DFT results

a-InGaZnO4 cooled at a rate of 3 × 10¹² K/s, O atom (neighbours Ga at 1.88 Å (which has 4 O), In at 2.22 Å (6 O), In at 2.28 Å (5 O), In at 2.31 Å (6 O)), defect-free, quenched sample 2 by LAK ΔSCF on r2SCAN geometries (remark: not checked against measurements; a learned potential made the glass) => O 1s XPS binding energy shift vs. the mean over O atoms in the defect-free film 0.07 eV
quartz (silicon(IV) oxide) (space group P3221), boron interstitial defect, charge +3, atom: O with 1 B at 1.51 Å and 2 Si at 1.74 to 1.77 Å, 1.5 Å from the defect by HSE06 ΔSCF on r2SCAN geometries (remark: such values missed their lab check) => change in oxygen 1s binding energy from its perfect-crystal value 5.32 eV
monoclinic zirconium(IV) oxide, vacancy–gallium complex (v_O–Ga_Zr), charge +1, on the O site with 3 Zr at 2.05 to 2.16 Å, atom: O with 1 Ga at 1.99 Å and 3 Zr at 2.14 to 2.49 Å, 2.0 Å from the defect by PBEsol ΔSCF on r2SCAN geometries (remark: such values missed their lab check) => O 1s BE shift referenced to the same crystallographic site in the pristine host 0.33 eV, O 1s core-level shift with respect to the site-averaged pristine bulk value 0.55 eV
In-Ga-Zn oxide (amorphous, 1:4:1 metal atomic ratio), O atom (neighbours Ga at 1.82 Å (which has 5 O), Ga at 2.05 Å (4 O), In at 2.21 Å (4 O); 2.05 Å from the defect) at an O vacancy holding one H (charge -1; as H on metal; the missing O was bonded to 3 Ga; nearest metals Ga at 1.8 Å, Ga at 2.0 Å, Ga at 2.3 Å, In at 2.8 Å and Ga at 2.9 Å) by r2SCAN ΔSCF (remark: not checked against measurements; a learned potential made the glass; metals trap two of the electrons, and in HSE06 such forms are almost never as stable as charge +1; includes a lasting rearrangement of the glass; without the cell's charged background, about 0.2 eV higher per unit of positive charge) => O 1s XPS binding energy shift vs. the mean over O atoms in the defect-free film -0.16 eV
monoclinic HfO2(001) on amorphous SiO2, O atom (bonded to 1 Si at 1.71 Å and 2 Hf at 2.07 to 2.16 Å; 3.0 Å from the defect's centre; 0.2 Å into the monoclinic HfO2 from the interface) at interstitial H (charge +1; 2.2 Å into the amorphous SiO2 from the interface) in a stack by PBEsol ΔSCF on HSE06 geometries (remark: atoms' shifts narrowly missed their lab check; one small model of the interface; includes a wider rearrangement of the stack) => O 1s XPS chemical shift from the mean line inside the monoclinic HfO2 layer of the defect-free stack 1.15 eV, O 1s binding energy shift due to initial-state effects, taking as reference the mean line inside the defect-free monoclinic HfO2 layer 0.64 eV, core-hole screening contribution to the O 1s binding energy shift, referenced to the average over interior sites of defect-free m-HfO2 0.51 eV
clean Ir(111), O atom (in O3Ru; bonded to Ru, and to Ir of the surface; one of 2 alike) of reacted RuO4 (split into O3Ru (on Ir) and O (on Ir)), coverage 0.98 per nm² by PBEsol ΔSCF on r2SCAN+rVV10 geometries (remark: not checked against measurements; other products may be lower) => O 1s core-level shift (CLS) from O bound to Ru in gas-phase RuO4 after conversion to the vacuum scale by adding the adsorbate-free surface's work function -3.77 eV
amorphous oxide of In and Ga in the atomic ratio 1:1, O atom (of those within 4 Å) whose 1s level changes most at interstitial H (charge -1) by r2SCAN ΔSCF (remark: not checked against measurements; a learned potential made the glass; without the cell's charged background, about 0.2 eV higher per unit of positive charge; some sites include a lasting rearrangement of the glass; most sites probably have a lower form) => avg. ΔBE(O 1s) (16 sites, vs. mean O BE of the defect-free film) -0.19 eV, O 1s binding energy minus its mean over O atoms in the defect-free film, lowest of 16 sites -0.78 eV, highest O 1s core-level shift among 16 sites, relative to the mean O 1s binding energy of the defect-free film 0.58 eV, chemical shift of the O 1s binding energy with respect to its average in the defect-free film, averaged over the 5 O atoms bound to 2 In and 1 Ga -0.42 eV, chemical shift of the O 1s binding energy with respect to its average in the defect-free film, averaged over the 6 O atoms bound to 1 In and 2 Ga -0.01 eV
O-terminated TiN(111) (1 ML of O on the sites of the next N layer, with H on one third of the O atoms), O atom (bonded to Ru, and to 2 Ti of the surface) of intact adsorbed RuO4, coverage 1.08 per nm² by RPBE ΔSCF on r2SCAN+rVV10 geometries (remark: not checked against measurements; an idealized termination; partly dissociated, with a bond stretched by over 18%; a bond of the surface opens) => O 1s core-level shift (CLS) from O bound to Ru in gas-phase RuO4 after conversion to the vacuum scale by adding the adsorbate-free surface's work function -5.64 eV
amorphous In-Ga-Zn oxide (In:Ga:Zn = 4:1:1), O atom (neighbours Zn at 1.93 Å (which has 4 O), Zn at 1.94 Å (4 O), In at 2.08 Å (5 O), In at 2.37 Å (6 O)), defect-free, quenched sample 1 by LAK ΔSCF on r2SCAN geometries (remark: not checked against measurements; a learned potential made the glass) => O 1s XPS binding energy shift vs. the mean over O atoms in the defect-free film 0.17 eV
model 3 of the SiO2/Si(001) interface, O atom (bonded to 1 H at 0.96 Å and 1 Si at 1.61 Å with an angle of 121°; 5.3 Å into the amorphous SiO2 from the interface) in a stack by PBEsol ΔSCF on HSE06 geometries (remark: atoms' shifts narrowly missed their lab check; one small model of the interface) => O 1s BE shift (reference: mean peak position inside the amorphous SiO2 film) -0.25 eV, ΔEB(O 1s, initial state) relative to the amorphous SiO2 interior mean -0.60 eV, final-state screening component of the O 1s XPS shift from the mean line in the bulk-like region of the amorphous SiO2 0.35 eV
amorphous oxide of In and Ga in the atomic ratio 3:1, O atom (of a hydroxyl; neighbours In at 2.18 Å (which has 5 O), In at 2.25 Å (5 O), In at 2.29 Å (6 O); H at 1.007 Å; 1.01 Å from the defect) at interstitial H (charge +1; as a hydroxyl; nearest metals In at 2.5 Å, In at 2.7 Å, In at 2.7 Å, Ga at 2.8 Å and Ga at 2.9 Å) by LAK ΔSCF on r2SCAN geometries (remark: a learned potential made the glass; includes a lasting rearrangement of the glass; without the cell's charged background, about 0.2 eV higher per unit of positive charge) => O 1s XPS binding energy shift vs. the mean over O atoms in the defect-free film 1.85 eV
In-Ga-Zn oxide (amorphous, 3:1:1 metal atomic ratio), O atom (neighbours Ga at 1.90 Å (which has 4 O), Zn at 1.96 Å (3 O), Zn at 2.11 Å (5 O), In at 2.14 Å (5 O); 2.59 Å from the defect) at an O vacancy holding one H (charge +1; as H on metal; the missing O was bonded to 2 In and 2 Zn; nearest metals Zn at 2.0 Å, In at 2.1 Å, In at 2.4 Å, Zn at 2.6 Å and Zn at 3.1 Å) by r2SCAN ΔSCF (remark: not checked against measurements; a learned potential made the glass; without the cell's charged background, about 0.2 eV higher per unit of positive charge) => O 1s XPS binding energy shift vs. the mean over O atoms in the defect-free film 1.09 eV
clean Co(0001), O atom (bonded to H and C; donating an H bond to O) of intact adsorbed acetylacetone (enol), coverage 1.19 per nm² by PBEsol ΔSCF on r2SCAN+rVV10 geometries (remark: not checked against measurements) => core-level O 1s binding-energy shift (relative to O bonded to H and C in gaseous Hacac, after adding the adsorbate-free surface's work function) -1.34 eV
a-La2O3-coated a-SiO2, O atom (bonded to 4 La at 2.35 to 2.65 Å; 5.6 Å into the amorphous La2O3 from the interface) in a stack by PBEsol ΔSCF on HSE06 geometries (remark: atoms' shifts narrowly missed their lab check; one small model of the interface) => O 1s BE shift (reference: mean peak position inside the amorphous La2O3 film) 0.01 eV, ΔEB(O 1s, initial state) relative to the amorphous La2O3 interior mean -0.04 eV, final-state screening component of the O 1s XPS shift from the mean line in the bulk-like region of the amorphous La2O3 0.05 eV
In-Ga-Zn oxide (amorphous, 1:2:1 metal atomic ratio), O atom (neighbours Ga at 1.93 Å (which has 4 O), Ga at 2.02 Å (4 O), Zn at 2.07 Å (5 O), In at 2.30 Å (5 O); 2.9 Å from the defect) at an O vacancy (charge +2; the missing O was bonded to 2 Ga and 1 Zn; nearest metals Zn at 2.2 Å, Ga at 2.3 Å, Ga at 2.6 Å, Zn at 3.3 Å and Zn at 3.5 Å) by r2SCAN ΔSCF (remark: not checked against measurements; a learned potential made the glass; without the cell's charged background, about 0.2 eV higher per unit of positive charge) => O 1s XPS binding energy shift vs. the mean over O atoms in the defect-free film 0.68 eV
amorphous Al2O3 on amorphous InGaZnO4, O atom (bonded to 3 Al at 1.81 to 1.98 Å; 4.8 Å from the defect's centre; 1.0 Å into the amorphous Al2O3 from the interface) at an O vacancy (charge 0; 2.0 Å into the amorphous Al2O3 from the interface) in a stack by r2SCAN ΔSCF on HSE06 geometries (remark: atoms' shifts narrowly missed their lab check; one small model of the interface; includes a wider rearrangement of the stack) => O 1s binding energy shift with respect to the same atom without the defect 1.15 eV
Al2O3 (amorphous, 7.2 surface OH per nm²), O atom (in CH3O3S; bonded to S; accepting an H bond from O; one of 2 alike) of reacted MeSO3H (split into CH3O3S (on Al) and H (on O)), coverage 0.90 per nm² by PBEsol ΔSCF on r2SCAN+rVV10 geometries (remark: not checked against measurements; one small patch, and a learned potential made the glass; the surface is metastable, as it has a lower form; other products may be lower) => O 1s XPS chemical shift from O bound to S in gas-phase methanesulfonic acid (MSA) -1.07 eV
cubic yttrium sesquioxide, oxygen–oxygen complex (O_i–O_i), charge -2, atom: O with 4 Y at 2.16 to 2.23 Å and 6 O at 2.61 to 2.70 Å, part of the defect by r2SCAN ΔSCF (remark: such values missed their lab check) => change in oxygen 1s binding energy from its perfect-crystal value -1.32 eV, initial-state component of the oxygen 1s XPS chemical shift, referenced to the defect-free host -1.42 eV, ΔEB(O 1s) due to final-state effects (vs. the pristine host) 0.10 eV
amorphous oxide of In and Zn in the atomic ratio 1:5, O atom (neighbours Zn at 1.94 Å (which has 4 O), Zn at 1.96 Å (4 O), Zn at 2.00 Å (4 O), In at 2.20 Å (6 O)), defect-free, quenched sample 1 by HSE06 ΔSCF on r2SCAN geometries (remark: not checked against measurements; a learned potential made the glass) => O 1s XPS binding energy shift vs. the mean over O atoms in the defect-free film 0.17 eV
stack of HfO2 (monoclinic, (010) orientation) between TiN(001) electrodes with its oxygen content raised by 3.7 atoms/nm², O atom (bonded to 3 Hf at 2.02 to 2.16 Å; 2.7 Å from the defect's centre; 4.4 Å into the monoclinic HfO2(010) from the electrode's outer plane) at C on O's site (2.2 Å into the monoclinic HfO2(010) from the electrode's outer plane) in a stack by PBEsol ΔSCF on r2SCAN geometries (remark: atoms' shifts narrowly missed their lab check; one small model of the interface) => O 1s binding energy shift with respect to the same atom without the defect -0.33 eV, O 1s chemical shift due to initial-state effects, relative to the same atom in the defect-free system -0.17 eV, final-state relaxation contribution to the O 1s BE shift vs. the same atom with no defect -0.16 eV
bixbyite diindium trioxide (space group Ia-3), vacancy–tin complex (v_In–Sn_In), charge -2, on the In site with 6 O at 2.18 Å and the In site with 6 O at 2.13 to 2.23 Å, atom: O with 1 Sn at 2.01 Å and 2 In at 2.08 to 2.19 Å, 2.0 Å from the defect by PBEsol ΔSCF on r2SCAN geometries (remark: such values missed their lab check) => change in oxygen 1s binding energy from its perfect-crystal value -0.94 eV
SiO2 on the polar faces of 4H-SiC, O atom (bonded to 2 Si at 1.60 to 1.62 Å with an angle of 166°; 0.9 Å into the amorphous SiO2 from the interface at the Si face (0001) of 4H-SiC) in a stack by HSE06 ΔSCF (remark: atoms' shifts narrowly missed their lab check; one small model of the interface) => O 1s BE shift (reference: mean peak position inside the amorphous SiO2 film) -0.59 eV
In-Ga-Zn oxide (amorphous, 3:2:1 metal atomic ratio), O atom (neighbours Ga at 1.81 Å (which has 4 O), In at 2.14 Å (6 O), In at 2.16 Å (4 O); 2.74 Å from the defect) at an O vacancy holding two H (charge 0; as two H on metals; the missing O was bonded to 2 In, 1 Ga and 1 Zn; nearest metals Zn at 1.9 Å, Ga at 2.1 Å, In at 2.5 Å, In at 3.1 Å and In at 3.6 Å) by HSE06 ΔSCF on r2SCAN geometries (remark: not checked against measurements; a learned potential made the glass) => O 1s XPS binding energy shift vs. the mean over O atoms in the defect-free film -0.53 eV
amorphous In-Ga oxide (In:Ga = 1:5), O atom (neighbours Ga at 1.91 Å (which has 5 O), In at 2.12 Å (6 O), In at 2.13 Å (5 O); 2.78 Å from the defect) at an O vacancy (charge 0; the missing O was bonded to 1 In and 2 Ga; nearest metals In at 1.5 Å, Ga at 1.8 Å, Ga at 2.5 Å, Ga at 3.4 Å and Ga at 3.7 Å) by LAK ΔSCF on r2SCAN geometries (remark: not checked against measurements; a learned potential made the glass) => O 1s XPS binding energy shift vs. the mean over O atoms in the defect-free film -0.59 eV
amorphous oxide of In and Zn in the atomic ratio 1:1, O atom (of a hydroxyl; neighbours Zn at 2.06 Å (which has 4 O), In at 2.28 Å (6 O), In at 2.29 Å (6 O); H at 0.972 Å; 0.97 Å from the defect) at interstitial H (charge +1; as a hydroxyl; nearest metals Zn at 2.5 Å, In at 2.6 Å, In at 2.6 Å, Zn at 2.6 Å and Zn at 2.9 Å) by LAK ΔSCF on r2SCAN geometries (remark: a learned potential made the glass; includes a lasting rearrangement of the glass; without the cell's charged background, about 0.2 eV higher per unit of positive charge) => O 1s XPS binding energy shift vs. the mean over O atoms in the defect-free film 1.86 eV
In-Ga-Zn oxide (amorphous, 5:1:3 metal atomic ratio), O atom (of a hydroxyl; neighbours Zn at 2.03 Å (which has 4 O), Zn at 2.08 Å (4 O), In at 2.28 Å (6 O); H at 0.996 Å; 1.0 Å from the defect) at interstitial H (charge +1; as a hydroxyl; nearest metals Zn at 2.3 Å, Zn at 2.6 Å, In at 2.6 Å, In at 2.6 Å and Ga at 2.8 Å) by r2SCAN ΔSCF (remark: a learned potential made the glass; without the cell's charged background, about 0.2 eV higher per unit of positive charge) => O 1s XPS binding energy shift vs. the mean over O atoms in the defect-free film 1.39 eV
In-Ga-Zn oxide (amorphous, 2:2:1 metal atomic ratio), O atom (neighbours Ga at 1.89 Å (which has 4 O), In at 2.12 Å (6 O), In at 2.31 Å (5 O)), defect-free, quenched sample 1 by r2SCAN ΔSCF (remark: not checked against measurements; a learned potential made the glass) => O 1s XPS binding energy shift vs. the mean over O atoms in the defect-free film 0.32 eV
In-Ga-Zn oxide (amorphous, 1:3:2 metal atomic ratio), O atom (neighbours Zn at 1.95 Å (which has 4 O), Zn at 2.02 Å (3 O), In at 2.08 Å (6 O), Zn at 2.09 Å (5 O); 2.64 Å from the defect) at an O vacancy holding two H (charge 0; as two H on metals; the missing O was bonded to 1 Ga and 3 Zn; nearest metals Ga at 1.8 Å, Zn at 2.0 Å, Zn at 2.2 Å, Zn at 2.2 Å and Ga at 3.0 Å) by LAK ΔSCF on r2SCAN geometries (remark: not checked against measurements; a learned potential made the glass) => O 1s XPS binding energy shift vs. the mean over O atoms in the defect-free film -0.37 eV
a-HfO2-coated a-InGa3Zn2O8, O atom (bonded to 2 Ga at 1.83 to 1.84 Å and 1 In at 2.25 Å; 2.9 Å from the defect's centre; 5.0 Å into the amorphous InGa3Zn2O8 from the interface) at an O vacancy (charge 0; 2.5 Å into the amorphous InGa3Zn2O8 from the interface) in a stack by r2SCAN ΔSCF on HSE06 geometries (remark: atoms' shifts narrowly missed their lab check; one small model of the interface) => O 1s XPS peak shift toward higher binding energy from the average position inside the amorphous InGa3Zn2O8 before the defect is introduced 0.20 eV
rutile germanium(IV) oxide, arsenic-for-germanium substitution, charge +1, atom: O with 1 As at 1.83 Å and 2 Ge at 1.91 to 1.97 Å, 1.8 Å from the defect by HSE06 ΔSCF on r2SCAN geometries (remark: such values missed their lab check) => change in oxygen 1s binding energy from its perfect-crystal value 0.74 eV
clean RuAl(110), O atom (bonded to C, and to Ru of the surface; one of 4 alike) of intact adsorbed Cr(CO)6, coverage 1.00 per nm² by RPBE ΔSCF on r2SCAN+rVV10 geometries (remark: not checked against measurements; at best metastable, as a reacted form is lower) => O 1s core-level shift (CLS) from O bound to C in gas-phase Cr(CO)6 after conversion to the vacuum scale by adding the adsorbate-free surface's work function -4.21 eV
Ga2O3 in the amorphous phase, O atom (neighbours Ga at 1.81 Å (which has 4 O), Ga at 1.92 Å (4 O), Ga at 1.94 Å (5 O); H at 2.26 Å; 2.26 Å from the defect) at an O vacancy holding one H (charge -1; as H on metal; the missing O was bonded to 3 Ga; nearest metals Ga at 1.3 Å, Ga at 1.8 Å, Ga at 2.5 Å, Ga at 3.0 Å and Ga at 3.1 Å) by LAK ΔSCF on r2SCAN geometries (remark: not checked against measurements; a learned potential made the glass; metals trap two of the electrons, and in HSE06 such forms are almost never as stable as charge +1; without the cell's charged background, about 0.2 eV higher per unit of positive charge) => O 1s XPS binding energy shift vs. the mean over O atoms in the defect-free film -0.50 eV